{"compound": "WTaTe4", "space_group": "Pmn21", "method": "rev-vdW-DF2", "ΔEf [eV/atom]": -0.21}
{"compound": "scheelite-type lutetium orthovanadate", "method": "DFT (r2SCAN)", "net magnetization [Bohr magnetons per atom]": 0.00}
{"compound": "PbTlF3", "space_group": "R3c", "method": "hybrid DFT (HSE06)", "ΔEf [eV/atom]": -2.12}
{"compound": "barium nitride hydride", "space_group": "P-3m1", "method": "r2SCAN+rVV10", "shear modulus [GPa]": 19.6, "modulus of elasticity [GPa]": 49.5}
{"compound": "NaLi5N2", "space_group": "P6/mmm", "method": "DFT (r2SCAN)", "ΔEf [eV/atom]": -0.34}
{"compound": "Ga2CdI8", "space_group": "P-3", "method": "DFT (r2SCAN)", "hole effective mass in the heaviest direction [m₀]": 18.88, "VB1–VB2 splitting at the VBM [eV]": 0.46, "smallest vertical gap to the next band up among states near the conduction band edge [eV]": 0.88, "minimum splitting between the top two valence bands near the VBM [eV]": 0.20, "average in-plane electron effective mass (r2SCAN) [m₀]": 0.30}
{"compound": "MgZrBr4Cl2", "space_group": "C2", "method": "r2SCAN+rVV10 with independent particles and G0W0's gap, where absorption reaches 1 per μm", "remark": "by direct transitions alone, 0.07 eV above the indirect gap", "absorption onset (α = 1 μm⁻¹) [eV]": 5.13}
{"compound": "AsTeI", "space_group": "P3m1", "method": "r2SCAN+D4", "average volume per atom [A^3/atom]": 32.3}
{"compound": "Ti2NbH2", "space_group": "I4/mmm", "method": "DFT (r2SCAN)", "net magnetization [Bohr magnetons per atom]": 0.00}
{"compound": "ScBrO2", "space_group": "R-3m", "method": "DFT (r2SCAN)", "mass density [g/cc]": 4.39, "decomposition energy (negative if stable) [meV/atom]": 230, "cohesive energy of the solid [eV/atom]": 4.94}
{"compound": "Cu3LaSbS2", "space_group": "Ama2", "method": "DFT (r2SCAN)", "ΔEf [eV/atom]": -0.73}
{"compound": "InLaSb2", "space_group": "I41/amd", "method": "DFT (r2SCAN)", "mass density [g/cc]": 6.52, "decomposition energy (negative if stable) [meV/atom]": 69, "cohesive energy of the solid [eV/atom]": 3.68, "density of states at the Fermi level [per eV per atom]": 0.22}
{"compound": "AcLaO2Te", "space_group": "I4mm", "method": "DFT (r2SCAN)", "ΔEf [eV/atom]": -3.29}
{"compound": "Th3P2N2", "space_group": "R-3m", "method": "DFT (r2SCAN)", "net magnetization [Bohr magnetons per atom]": 0.00}
{"compound": "AgTaS3", "space_group": "Cmcm", "method": "r2SCAN, harmonic", "silver mean force constant ⟨F⟩ calculated with r2SCAN [N/m]": 63}
{"compound": "inverse perovskite InNd3N", "method": "PBEsol, Reuss's bound at 300 K", "PBEsol Reuss bulk modulus KR at room temperature [GPa]": 79.8}